DFT results

BaInAlTe4 [P4/nbm], (101) surface, 8.1 Å film by HISS+SOC => ionization potential 5.79 eV
Ge$_5$Si(10$\bar{1}$0) surface [P$\bar{6}$2m], 11.9 Å slab, dangling bonds saturated with H by r2SCAN => ionization potential 4.51 eV
ZnAlAsS [R3m], (11-20) surface, 5.9 Å film by LDA => ionization potential 5.59 eV
Cd$_3$Hg$_2$S$_4$Se(1 0 0) surface [I$\bar{4}$m2], d$_{slab}$ = 6.3 Å by PBEsol => ionization potential 5.43 eV
Bi2Sb4S3Te6 [Cm], sheet, 1 layer by rVV10 => ionization potential 5.37 eV
F$_6$RaSn(11$\bar{2}$0) surface [R$\bar{3}$], d$_{slab}$ = 11.3 Å by HSE06 => ionization potential 10.81 eV
YSeF [P63/mmc], (11-20) surface, 9.9 Å film by LDA => ionization potential 6.68 eV
AuGaSe$_2$(0 1 0) surface [Pna2$_1$], d$_{slab}$ = 12.8 Å by v2-sregTM => ionization potential 5.73 eV
Fe2PVO7, (010) film, about 8 Å thick ({11-20} on the underlying hexagonal axes), with Se for the outermost O by HSE06 => ionization potential 6.11 eV
BeCu2Br4 [I-42m], (100) surface, 8.4 Å film by LDA => ionization potential 5.97 eV
Ba$_2$BiI(11$\bar{2}$0) surface [R$\bar{3}$m], d$_{slab}$ = 12.6 Å by HISS => ionization potential 3.56 eV
Ge$_2$S$_5$Se$_5$Sn$_3$ [Cm], 2D sheet, 2 ML by rVV10 (remark: doubtful) => ionization potential 5.86 eV
HgSeTeZn(0 1 0) surface [Pmn2$_1$], d$_{slab}$ = 8.7 Å by optPBE-vdW => ionization potential 5.17 eV
In2Ga3N3As2 [Cm], (010) surface, 7.2 Å film by HISS => ionization potential 5.76 eV
NiO$_8$Pt$_3$, 2D sheet by AM05 => ionization potential 7.22 eV
MgN$_2$Zr(1 1 0) surface [I4$_1$/amd], d$_{slab}$ = 11.0 Å by mTASK => ionization potential 3.15 eV
AgHfInS$_3$(0 1 0) surface [Cmcm], d$_{slab}$ = 22.5 Å by r2SCAN => ionization potential 5.02 eV
indium antimonide(1 0 0) surface [P4$_2$/mnm], d$_{slab}$ = 11.9 Å by LDA => ionization potential 4.82 eV [measured: InSb (F-43m): ionisation energy 4.9 eV]
CaP$_4$Sr$_2$(0 1 0) surface [Fdd2], d$_{slab}$ = 4.3 Å by SCAN => ionization potential 3.26 eV
thortveitite-type calcium pyroarsenate(1 1 0) surface [C2/m], d$_{slab}$ = 5.5 Å by HISS (remark: doubtful: the cells may differ in a second way, such as a distortion that only some of them made, so their differences needn't come from the stated change) => ionization potential 8.65 eV
Cd$_3$HgS$_2$Se$_2$(11$\bar{2}$0) surface [R3m], d$_{slab}$ = 10.5 Å by r2SCAN+D4 => ionization potential 5.93 eV
PbSe$_2$Sr(11$\bar{2}$0) surface [R$\bar{3}$m], d$_{slab}$ = 4.4 Å by PBEsol => ionization potential 4.72 eV
Mn2HfWO8 [Cmmm], (010) surface, 10.5 Å film by r2SCAN (remark: not the ground state) => ionization potential 6.21 eV
Cd$_2$GeP$_4$Sn(1 0 0) surface [I$\bar{4}$], d$_{slab}$ = 11.6 Å by PBEsol => ionization potential 5.01 eV